DFT results

compound, space group, theory, remark, result
CoCr2O4 (111)/PtS (110) heterojunction, -, r²SCAN+rVV10 with HSE06 band edges, -, VBO (CoCr2O4 relative to PtS) -0.879 eV; CBO (CoCr2O4 relative to PtS) 1.41 eV
Au (111)/AlGaN2 (010) [wurtzite (10-10)], -, r²SCAN+rVV10, -, shortest film–substrate distance 2.18 Å; interface dipole barrier 0.540 eV
Al (111) deposited on Al2TiO5 (011), -, r²SCAN+rVV10 with HSE06 band edges, this method failed a lab check: a barrier's change between two metals on one substrate, electron barrier height 0.579 eV; hole barrier height 4.14 eV
ScY deposited on ZrO2, -, r²SCAN with HSE06 band edges, a learned potential made the glass; doubtful, hole barrier height 4.25 eV
"K2MgH4 (001)/Si (110) heterojunction, coincidence cell 2", -, r²SCAN+rVV10 with HSE06 band edges, -, VBO (K2MgH4 relative to Si) 0.168 eV; CBO (K2MgH4 relative to Si) 3.66 eV
hexagonal GaN (11-20)/BaCu2O2 (100) heterojunction, -, r²SCAN+rVV10 with HSE06 band edges, -, VBO (GaN relative to BaCu2O2) 0.0898 eV; CBO (GaN relative to BaCu2O2) 0.705 eV
Zn (0001) deposited on Na2Te (111), -, r²SCAN+rVV10 with HSE06 band edges, this method failed a lab check: a barrier's change between two metals on one substrate, electron barrier height 0.929 eV; hole barrier height 1.79 eV
Ge2ON2 (110)/Ca3Ti2O7 (110) heterojunction, -, r²SCAN+rVV10 with HSE06 band edges, -, VBO (Ge2ON2 relative to Ca3Ti2O7) -0.0273 eV; CBO (Ge2ON2 relative to Ca3Ti2O7) 0.399 eV
"TiAl3 (001)/SrGa4O7 (110), coincidence cell 2", -, r²SCAN+rVV10, -, shortest film–substrate distance 1.86 Å; interface dipole barrier 1.14 eV
AgIn5Se8 (001)/SrSnO3 (010), -, r²SCAN+rVV10, -, work of separation W_sep 0.692 J/m^2; shortest film–substrate distance 2.23 Å; interface dipole barrier -0.361 eV
Zn (0001)/NiAl (111), -, r²SCAN+rVV10, -, work of separation W_sep 2.81 J/m^2; shortest film–substrate distance 2.40 Å; contact potential difference Φ(Zn) − Φ(NiAl) -0.107 eV
"MgSc2S4 (110)/SrTiO3 (110) heterojunction, coincidence cell 2", -, r²SCAN+rVV10 with HSE06 band edges, -, VBO (MgSc2S4 relative to SrTiO3) 0.643 eV; CBO (MgSc2S4 relative to SrTiO3) -0.0841 eV
Ni (001)/PbWO4 (101) stack, -, r²SCAN+rVV10, -, interface distance d_int 1.94 Å
ZnCoZr, "Cmcm, orthorhombic", r²SCAN, -, mean atomic volume 15.2 Å3/atom
Sc deposited on HfO2, -, r²SCAN, a learned potential made the glass; this method failed a lab check: effective work function on HfO₂, effective work function 3.38 eV
SiO2 (110) [I-42d]/CuInS2 (101) heterojunction, -, r²SCAN+rVV10 with HSE06 band edges, -, VBO (SiO2 relative to CuInS2) -3.72 eV; CBO (SiO2 relative to CuInS2) 2.91 eV
Hf2Y2O7/4H-SiC, -, dielectric-dependent PBE0, a learned potential made the glass, calculated forbidden gap width of the dielectric 6.18 eV
Mg2Si (110)/ZnTe (110) heterojunction, -, r²SCAN+rVV10 with HSE06 band edges, -, VBO (Mg2Si relative to ZnTe) 0.862 eV; CBO (Mg2Si relative to ZnTe) -0.634 eV
Ag (111)/Al-terminated Ti3AlC2 (0001) stack, -, r²SCAN+rVV10, -, work of separation W_sep 2.39 J/m^2; adhesion work (no more than twice the surface energy of the metal) 2.39 J/m^2; Young's contact angle 21.7 degrees; interface distance d_int 2.19 Å
Fm-3m BaF2(111) on R-3m Bi2Te2Se(0001), -, r²SCAN+rVV10 with HSE06 band edges, -, VBO (BaF2 relative to Bi2Te2Se) -3.65 eV; CBO (BaF2 relative to Bi2Te2Se) 4.89 eV
R-3m CdCN2(01-12) on Fd-3m Si(100), -, r²SCAN+rVV10, -, work of separation W_sep 1.42 J/m^2; shortest film–substrate distance 1.79 Å; interface dipole barrier -1.44 eV
InOCl on antimonene, -, HSE06 with r²SCAN's spin-orbit shift, -, calculated band gap of antimonene 1.47 eV; calculated band gap of InOCl 4.25 eV
W3Co deposited on HfSiO4, -, r²SCAN with HSE06 band edges, a learned potential made the glass; doubtful, hole barrier height 4.55 eV
W (110)/single-layer Bi2Se3, -, r²SCAN+rVV10, the sheet didn't stay whole, unrelaxed work of adhesion 4.84 J/m^2; vertical distance between the monolayer and the surface 2.02 Å; WF of the contact 5.00 eV; shift of the vacuum level caused by the 2D overlayer 0.107 eV
"cubic CdSe (110)/Ba2OTe (001), coincidence cell 2", -, r²SCAN+rVV10, -, work of separation W_sep 0.409 J/m^2; shortest film–substrate distance 2.95 Å; interface dipole barrier 1.66 eV
zinc-blende ZnS, -, G0W0@r²SCAN, -, "calculated Eg,dir − Eg (G0W0, no excitonic effects) 0.00 eV"
NbRu deposited on ZrO2, -, r²SCAN, a learned potential made the glass, electrode work function (WF) after interface cleavage 4.04 eV; unrelaxed W_sep 3.12 J/m^2
K2S3 (010)/monoclinic BiVO4 (010) heterojunction, -, r²SCAN+rVV10 with HSE06 band edges, -, VBO (K2S3 relative to BiVO4) 1.57 eV; CBO (K2S3 relative to BiVO4) 0.797 eV
P63/mmc Ta3AlC2(0001) on I-42d CuAlS2(101), -, r²SCAN+rVV10, -, shortest film–substrate distance 2.45 Å; interface dipole barrier 0.578 eV
Au (111) deposited on Mg4Ta2O9 (0001), -, r²SCAN+rVV10 with HSE06 band edges, this method failed a lab check: a barrier's change between two metals on one substrate, electron barrier height 3.52 eV; hole barrier height 2.36 eV
P63/mmc MoTe2(0001) on P-6m2 InSe(0001), -, r²SCAN+rVV10 with HSE06 band edges, -, VBO (MoTe2 relative to InSe) 0.503 eV; CBO (MoTe2 relative to InSe) 0.611 eV
Ta (110)/Sc2O3 (110), -, r²SCAN+rVV10, -, shortest film–substrate distance 2.02 Å; interface dipole barrier 2.84 eV